* chlorine-passivated Si(100)-2×1 surface with a single Cl on every dimer atom, surface Si atom (bonded to 3 Si, and to C of the adsorbate; 1.9 Å below the adsorbate-free surface's top heavy atom) beside reacted InMe3 (split into C2H6ClIn (with Cl from the slab, with no bond to the surface) and CH3 (on Si)), adsorbed at an areal density of 0.85/nm²: PBEsol ΔSCF on r2SCAN+rVV10 geometries (remark: its lab check passed, but had no case like this; other products may be lower) silicon 2p3/2 ionisation energy referred to the adsorbate-free surface's vacuum level after calibration against a single measured line 105.17 eV, Si 2p3/2 chemical shift referenced to the substrate's own Si 2p3/2 line 0.17 eV
* dried a-SiO2 with strained, exposed Si atoms and 1.4 free OH groups per nm², surface Si atom (bonded to 4 O, and to N of the adsorbate; 1.5 Å below the adsorbate-free surface's top heavy atom) beside intact adsorbed benzotriazole, adsorbed at an areal density of 0.69/nm²: r2SCAN ΔSCF on r2SCAN+rVV10 geometries (remark: its lab check passed, but had no case like this; one small patch, and a learned potential made the glass; the surface is metastable, as it has a lower form) silicon 2p3/2 ionisation energy referred to the adsorbate-free surface's vacuum level after calibration against a single measured line 109.22 eV, Si 2p3/2 chemical shift referenced to the substrate's own Si 2p3/2 line 0.41 eV, initial-state contribution to the substrate-referenced silicon 2p3/2 binding-energy shift 0.76 eV, final-state (screening) contribution to the Si 2p3/2 binding energy shift from the substrate line -0.35 eV